At the r²SCAN+U level, K₂Fe₂NpO₆ (space group No. 8) shows a V/N of 15.0 Å³/atom.

At the r²SCAN level, La₂Mg₇ (space group No. 166) shows a V/N of 27.0 Å³/atom.

According to r²SCAN+rVV10, RbAgPuTe₂S (space group No. 11) has a V/N of 31.3 Å³/atom.

At the r²SCAN level, Li₆PS₅At (space group No. 9) shows a V/N of 20.5 Å³/atom.